{"formula": "VWAs4", "sg": "C2/m", "xc": "OFR2", "volume [Å³ per atom]": 16.3}